elementary step cyclo[CH2CH2CH2CH2CH2CH2CH2CH]* → cyclo[CH2CH2CH2CH2CH2CH2CHCH]* + H* over Si-terminated IrSi(011) (lattice parameters b < a < c) by harmonic transition-state theory on optB88-vdW//rev-vdW-DF2 (remark: the same calculation in rev-vdW-DF2 missed its lab check on barriers) => decadic logarithm of the forward rate coefficient in s⁻¹ at 200 °C 3.7, decadic logarithm of the forward rate coefficient in s⁻¹ at 300 °C 5.4, decadic logarithm of the forward rate coefficient in s⁻¹ at 400 °C 6.5, lg(k_rev/s⁻¹) at 300 °C, site-normalised, unit coverages 7.9
otherwise clean Si(001)-2×1, reaction H* + H* → H2(g) (recombinative desorption) at neighbouring atoms of two dimers in one row (Si-H and C-H), 2.36 nm² cell by r²SCAN+rVV10 (remark: a state with two lone dangling bonds may have a lower, spin-polarized form) => zero-point vibrational energy (ZPVE) correction to the reaction energy for forming the separated products -0.23 eV
the reaction Ru(tmm)(CO)* → Ru(tmm)* + CO* on Ru(0001), tmm: trimethylenemethane by rev-vdW-DF2 (remark: this method puts whole depositions too far uphill) => surface reaction energy ΔE, each adsorbate in its own cell 0.23 eV
amorphous HfO2 film on amorphous In3GaZn2O8, O vacancy with added H (charge +3; 0.3 Å into the amorphous HfO2 from the interface; nearest its centre are H at 0.0 Å, O at 1.0 Å and O at 1.9 Å) in a stack by PBEsol on HSE06 geometries (remark: atoms' shifts narrowly missed their lab check; one small model of the interface; includes a wider rearrangement of the stack; atoms move off their sites; the passivant doesn't stay bonded at the defect) => initial-state O 1s BE with the defect minus that without it, for one atom 2.6 Å from the defect center 0.36 eV, initial-state Hf 4f BE with the defect minus that without it, for one atom 2.8 Å from the defect center 0.54 eV, initial-state Zn 2p BE with the defect minus that without it, for one atom 2.9 Å from the defect center 1.61 eV, defect-induced ΔEB(O 1s) (initial state, one atom 3.1 Å from the defect center, lower of 2 distinct values there) 0.31 eV, initial-state ΔBE(O 1s) due to the defect (single atom, higher ΔBE of 2 site types 3.1 Å from defect center) 0.38 eV, initial-state O 1s BE with the defect minus that without it, for one atom 3.2 Å from the defect center 0.62 eV
dissociation of adsorbed Co(CO)(NO) into adsorbed Co(NO) and CO on the Si-terminated CoSi2(111) surface by rev-vdW-DF2 (remark: this method missed its lab check; no saddle, as the path falls straight to the products) => top of the proposed energy profile, referenced to the adsorbed reactant 0.73 eV
H-covered Si(001)-(2×1) having one Sn atom as the nearest non-bonded neighbour of the reaction site among equivalent top-layer sites, reaction H* + H* → H2(g) (recombinative desorption) at neighbouring atoms of two dimers in one row (Si-H and Si-H), 2.36 nm² simulation cell by transition-state theory on HSE06-D3(BJ)//r²SCAN+rVV10 (remark: r2SCAN+rVV10 missed its lab check on barriers) => log10 k (k in s⁻¹) at 400 °C -2.8, log10 k (k in s⁻¹) at 600 °C 1.1, log10 k (k in s⁻¹) at 800 °C 3.6, log10 k (k in s⁻¹) at 1000 °C 5.2
Si2CN4 (space group Aea2), H interstitial, Δμi = 0 for all elements, relative to the elemental phases by r²SCAN with HSE06 band edges (remark: a lower state may be missing; not checked against measurements) => midgap formation energy 1.01 eV, lowest-formation-energy charge state at midgap -1 e
β-Si3N4(0001) surface bearing 6.0 NH2 and 6.0 NH per nm², with 1.3 HF per nm² adsorbed, removal of one surface atom as NH3(g), in-plane supercell area: 1.50 nm2 by r²SCAN+rVV10 (remark: not checked against measurements; an upper bound) => removal energy of the most easily removed site found, with surface species providing any ligands 0.47 eV
a-In–Ga–Zn–O with cation ratio In:Ga:Zn = 3:2:1, O atom (bonded to 2 In and 1 Ga; 3.77 Å from the defect) at interstitial H (charge +1; as a hydroxyl; nearest metals In at 2.4 Å, In at 2.6 Å, Ga at 2.6 Å, Ga at 2.6 Å and Zn at 2.7 Å) by r²SCAN (remark: such values missed their lab check; a learned potential made the glass) => ¹⁷O quadrupole coupling constant (C_Q) 5.19 MHz, asymmetry parameter of the nuclear quadrupole interaction 0.35
C2 adsorbed on Hf/N-terminated HfN(100) by rev-vdW-DF2 (remark: the program warned about an electronic state) => Bader charge on the adsorbate (net) -1.27 e, adsorption-induced work function shift Δφ for a surface area of 1.03 nm² per adsorbate 0.98 eV, highest harmonic vibrational frequency of the adsorbate 1795 1/cm
low-density amorphous structure of InGaZnO4 at 4.75 grams per cubic centimetre, In atom (bonded to 5 O and 1 H; to 6 O without the defect; 2.34 Å from the defect) at an O vacancy holding one H (charge +1; as H on metal; the missing O was bonded to 1 In, 2 Ga and 1 Zn; nearest metals Ga at 1.9 Å, Ga at 2.2 Å, In at 2.3 Å, Zn at 2.5 Å and Ga at 3.0 Å) by r²SCAN (remark: not checked against measurements; a learned potential made the glass; without the cell's charged background, about 0.2 eV higher per unit of positive charge; with the core hole its sign may differ) => initial-state In 1s core-level shift (CLS) from the mean In binding energy in the defect-free film 0.30 eV, initial-state indium 1s core-electron binding energy minus that of the same atom without the defect 0.57 eV
monoclinic ZrO2 (space group P21/c), migration of the Al interstitial, path: the lowest for long-range travel within one plane, charge +3 by PBEsol (remark: not checked against measurements) => migration barrier Em 2.21 eV, activation volume for migration (positive when the barrier increases with pressure) -1.7 Å^3, rate of change of the diffusion barrier with equibiaxial tensile strain in the (001) plane -96 meV/%, strain coefficient of the migration energy under uniaxial tension along [100] 75 meV/%
substitutional Bi on the W site in freestanding 2H-WSe2 monolayer by HSE06 (remark: such sites, shapes and spins missed their lab check) => d_min(Bi–Se) in charge state -2 2.74 angstrom, Bader net charge on bismuth in charge state -2 1.15 e
bare TiN(100), (1-ethyl-1,4-cyclohexadiene)(ethylbenzene)ruthenium adsorbed on a full inhibitor layer of acetylacetone (enol) (bound by Hacac → C5H7O2* + ½ H2; 3.4 per nm²), less one molecule per cell,, 1.78 nm² cell, gas at 10 Pa by transition-state theory on rev-vdW-DF2//r²SCAN+rVV10 (remark: not checked against measurements; its electronic state is in doubt; with estimated vibrations) => base-10 logarithm of the equilibrium fractional coverage of the intact adsorbate at 250 °C, without reactions -10.3
hydroxylated (0001) surface of α-Al2O3 (15.3 bridging OH per nm²) after OH-to-Cl exchange of 10.2 per nm², reaction OH(surface) + HCl(g) → Cl(surface) + H2O(g), in-plane supercell area: 1.37 nm2 by RPA@PBEsol//r²SCAN+rVV10 (remark: not checked against measurements; a rebuilt layer, which a real surface needn't reach) => mean ΔE_rxn from zero up to this coverage 0.41 eV
surface reaction SiI2_ads → SiI_ads + I_ads on CoSi(100), Co/Si termination by RPBE//rev-vdW-DF2 (remark: not checked against measurements) => surface reaction energy ΔE, each adsorbate in its own cell -0.04 eV